{"compound": "Ge2P2S6", "space_group": "Pc", "method": "r²SCAN+rVV10 shifted to the HSE06 gap", "refractive index at long wavelengths": 2.60, "electronic permittivity": 6.76, "refractive index at 589 nm": 2.78, "birefringence at long wavelengths": 0.120, "birefringence at 589 nm": 0.165, "Abbe number": 11}
{"compound": "rhombohedral TbHICl", "space_group": "R3m, #160", "method": "r²SCAN+rVV10 shifted to the HSE06 gap", "refractive index at long wavelengths": 2.17, "electronic permittivity": 4.70, "refractive index at 589 nm": 2.25, "birefringence at long wavelengths": 0.079, "birefringence at 589 nm": 0.096, "Abbe number": 21}
{"compound": "monoclinic Mg(NO3)2·2H2O", "space_group": "P21/c, #14", "method": "r²SCAN+rVV10 shifted to the HSE06 gap", "refractive index at long wavelengths": 1.59, "electronic permittivity": 2.52, "refractive index at 589 nm": 1.61, "birefringence at long wavelengths": 0.205, "birefringence at 589 nm": 0.219, "Abbe number": 43}
{"compound": "monoclinic barium tellurate", "space_group": "P21/c, #14", "method": "r²SCAN shifted to the HSE06 gap", "refractive index at long wavelengths": 1.79, "electronic permittivity": 3.19, "refractive index at 589 nm": 1.81, "birefringence at long wavelengths": 0.030, "birefringence at 589 nm": 0.034, "Abbe number": 41}
{"compound": "cubic K2TbIO6", "space_group": "Fm-3m, #225", "method": "r²SCAN shifted to the HSE06 gap", "remark": "4f levels left out", "refractive index at long wavelengths": 1.81, "electronic permittivity": 3.29, "refractive index at 589 nm": 1.84, "Abbe number": 46, "onset of direct absorption at 1 per μm [eV]": 5.50, "calculated onset above band gap [eV]": 1.26}
{"compound": "MnSO4", "space_group": "Pnma", "method": "r²SCAN+U shifted to the HSE06 gap", "refractive index at long wavelengths": 1.66, "electronic permittivity": 2.74, "refractive index at 589 nm": 1.67, "birefringence at long wavelengths": 0.017, "birefringence at 589 nm": 0.017, "Abbe number": 66}
{"compound": "Sr2ZnNpO6", "space_group": "C2/m", "method": "r²SCAN shifted to the HSE06 gap", "refractive index at long wavelengths": 2.08, "electronic permittivity": 4.31, "refractive index at 589 nm": 2.13, "birefringence at long wavelengths": 0.027, "birefringence at 589 nm": 0.029, "Abbe number": 25}
{"compound": "Rb3ScTa2O8", "space_group": "P-3m1", "method": "r²SCAN shifted to the HSE06 gap", "refractive index at long wavelengths": 1.77, "electronic permittivity": 3.14, "refractive index at 589 nm": 1.80, "birefringence at long wavelengths": 0.043, "birefringence at 589 nm": 0.045, "Abbe number": 44}
{"compound": "tetragonal RbPb2Br5", "space_group": "I4/mcm, #140", "method": "r²SCAN+rVV10 shifted to the HSE06 gap", "refractive index at long wavelengths": 2.18, "electronic permittivity": 4.76, "refractive index at 589 nm": 2.28, "birefringence at long wavelengths": 0.072, "birefringence at 589 nm": 0.086, "Abbe number": 16}
{"compound": "monoclinic LiSrPuO5", "space_group": "C2/c, #15", "method": "r²SCAN shifted to the HSE06 gap", "refractive index at long wavelengths": 2.06, "electronic permittivity": 4.26, "refractive index at 589 nm": 2.16, "birefringence at long wavelengths": 0.044, "birefringence at 589 nm": 0.025, "Abbe number": 13}
{"compound": "skutterudite Sn3Ir2S3", "space_group": "R-3, #148", "method": "r²SCAN shifted to the HSE06 gap", "refractive index at long wavelengths": 3.46, "electronic permittivity": 11.9, "refractive index at 589 nm": 4.10, "birefringence at long wavelengths": 0.018, "birefringence at 589 nm": 0.114, "onset of direct absorption at 1 per μm [eV]": 1.46}
{"compound": "tetragonal LaAg2O4", "space_group": "I41/a, #88", "method": "r²SCAN shifted to the HSE06 gap", "refractive index at long wavelengths": 2.68, "electronic permittivity": 7.20, "refractive index at 589 nm": 2.43, "birefringence at long wavelengths": 0.377, "birefringence at 589 nm": 0.729, "onset of direct absorption at 1 per μm [eV]": 1.70}
{"compound": "monoclinic CuZnBr3", "space_group": "C2/m, #12", "method": "r²SCAN+rVV10 shifted to the HSE06 gap", "refractive index at long wavelengths": 1.94, "electronic permittivity": 3.76, "refractive index at 589 nm": 1.99, "birefringence at long wavelengths": 0.058, "birefringence at 589 nm": 0.070, "Abbe number": 24}
{"compound": "LiInZrBr6", "space_group": "P-31c", "method": "r²SCAN+rVV10 shifted to the HSE06 gap", "refractive index at long wavelengths": 2.14, "electronic permittivity": 4.60, "refractive index at 589 nm": 2.39, "birefringence at long wavelengths": 0.051, "birefringence at 589 nm": 0.110, "onset of direct absorption at 1 per μm [eV]": 2.48}
{"compound": "Ba2MnO3", "space_group": "C2/c", "method": "r²SCAN+U shifted to the HSE06 gap", "refractive index at long wavelengths": 2.01, "electronic permittivity": 4.05, "refractive index at 589 nm": 2.07, "birefringence at long wavelengths": 0.027, "birefringence at 589 nm": 0.032, "Abbe number": 22}
{"compound": "rhombohedral LiCr2TaO6", "space_group": "R3, #146", "method": "r²SCAN+U shifted to the HSE06 gap", "refractive index at long wavelengths": 2.12, "electronic permittivity": 4.51, "refractive index at 589 nm": 2.18, "birefringence at long wavelengths": 0.037, "birefringence at 589 nm": 0.039, "Abbe number": 29}